Simulation summary

When monoclinic Cu$_2$SiS$_3$ is calculated with DFT-r2SCAN, the Fröhlich polaron coupling constant for holes is 0.464, the stabilisation energy of the hole polaron is 23 meV and the polaron effective mass m$_p$* (holes) is 1.3 mₑ.